DFT results

When tetragonal HfTi2AuC in P4/mmm, #123 is calculated with r2SCAN, the C 2p electron count per atom (filled states) is 3.4 and the occupied C 2p band center relative to the Fermi level is -3.72 eV. When orthorhombic Ga8Ge in Fmmm, #69 is calculated with r2SCAN, the Ga 4s electron count per atom (filled states) is 1.2, the occupied Ga 4s band center relative to the Fermi level is -5.49 eV, the Ga 4p electron count per atom (filled states) is 1.8, the occupied Ga 4p band center relative to the Fermi level is -4.19 eV, the Ge 4s electron count per atom (filled states) is 1.5 and the occupied Ge 4s band center relative to the Fermi level is -7.78 eV.